{"formula": "c-boron nitride", "case": "H_N, q = -2, H displaced from the lattice site on relaxation, similar to a vacancy–interstitial complex", "xc": "hybrid DFT (HSE06)", "remark": "from a small supercell, whose images affect the defect strongly", "d(H–B) for the 2nd closest B neighboring H or its starting site [Å]": 2.02, "longitudinal force constant between H and the 2nd nearest of the B atoms neighboring it or its starting site [eV/Å²]": 3.2, "distance r(H–B) to the 3rd–4th nearest B (counting atoms neighbouring H or its initial position) [Å]": 2.69, "H–B stretching force constant for the 3rd to 4th nearest B among the neighbors of H and of its initial site [eV/Å²]": 0.1, "d(H–B) for the 5th closest B atom among the neighbours of H and of its initial site [Å]": 3.15, "k_stretch(H–B) for the 5th closest B to H among those adjacent to it or to its initial site [eV/Å²]": -0.1}